DFT results

| Crystal | System | Method | Remark | ΔE_seg for the lowest-energy segregation site, bulk MoSi2 substitutional reference (negative = attractive) [eV] |
|---|---|---|---|---|
| Si substituting for Mo at the (112)[1-10] symmetric tilt grain boundary in C11b MoSi2 | one antisite atom per 0.82 nm² | PBEsol | not checked against measurements; the antisite atom relaxes over 1 Å off that site | -2.18 |